Computed values

r²SCAN predicts that NaMoO2 (space group R-3m) has a formation energy of -1.81 eV per atom. GW (G0W0 from PBE) predicts that GaAl3P2As2 (space group Pm) has a calculated smallest direct gap of 2.080 eV. PBEsol predicts that HfTi3Nb2N6 (space group P3m1) (pressure: 2 GPa) has a density of states within about 0.4 eV of the Fermi level of 0.414 states/eV per atom. Experiment gives SnTe (Fm-3m) a band gap of 0.3 eV (rock-salt, 0 K, direct). rev-vdW-DF2 predicts that rock-salt tin telluride (remark: doubtful: the gap is so narrow that the bands may be crossed or inverted) has a calculated smallest direct gap of 0.021 eV. CHGNet 0.3.0 (machine-learned potential) predicts that Fe2Mo (space group P63/mmc) (-1% axial strain in the [11-20] direction) has a volume of 12.1 Å³ per atom. PBE+D3(BJ) gives a freestanding sheet of ordered Sb2S1.5Te1.5 (+1% in-plane biaxial strain) (remark: doubtful) an electron affinity of 5.10 eV. PBEsol predicts that thallium gallium telluride (space group I4/mcm) (-3% axial strain in the [001] direction) has a calculated smallest direct gap of 0.181 eV. PBE+U gives LiFeC2O6 (space group R32) (+1.5% axial strain in the [0001] direction) a largest spin moment on one atom of 4.222 μB.